When monoclinic Bi3O4Cl [C2/c, monoclinic] is calculated with derived from a search for surface states (r2SCAN), the semilocal Eg(surface)/Eg(bulk) is 98 %.

We ran derived from a search for surface states (r2SCAN) on cubic Ge6SiO8 [F-43m, cubic] (remark: the crystal distorts in a learned potential) and found that its semilocal Eg(surface)/Eg(bulk) is 92 %.

When tetragonal ordered GaSb0.5P0.5 [I-42d, tetragonal] is calculated with derived from a search for surface states (r2SCAN+rVV10) (remark: may differ on a face or cut of like energy), the semilocal Eg(surface)/Eg(bulk) is 74 %.

When rhombohedral CaHfN2 [R-3m, rhombohedral] is calculated with derived from a search for surface states (r2SCAN), the semilocal Eg(surface)/Eg(bulk) is 93 %.

When Cd2ZnSe3 [Imm2] is calculated with derived from a search for surface states (r2SCAN+rVV10) (remark: may differ on a face or cut of like energy), the semilocal Eg(surface)/Eg(bulk) is 93 %.

When BaZnO2 [P3121] is calculated with derived from a search for surface states (r2SCAN) (remark: may differ on a face or cut of like energy), the semilocal Eg(surface)/Eg(bulk) is 81 %.

We ran derived from a search for surface states (r2SCAN) on B3 BeTe and found that its semilocal Eg(surface)/Eg(bulk) is 85 %.

When SnNb2O6 [C2/c] is calculated with derived from a search for surface states (r2SCAN), the semilocal Eg(surface)/Eg(bulk) is 100 %.

When rhombohedral PrInS2 [R-3m, rhombohedral] is calculated with derived from a search for surface states (r2SCAN+rVV10) (remark: 4f levels left out), the semilocal Eg(surface)/Eg(bulk) is 100 %.

When zircon-type ScAsO4 [I41/amd] is calculated with derived from a search for surface states (r2SCAN), the semilocal Eg(surface)/Eg(bulk) is 90 %.

When monoclinic Ti4Sb2O11 [C2/c, monoclinic] is calculated with derived from a search for surface states (r2SCAN) (remark: may differ on a face or cut of like energy), the semilocal Eg(surface)/Eg(bulk) is 92 %.

We ran derived from a search for surface states (r2SCAN) on tetragonal Cd3BeSe4 [I-42m, tetragonal] (remark: may differ on a face or cut of like energy) and found that its semilocal Eg(surface)/Eg(bulk) is 100 %.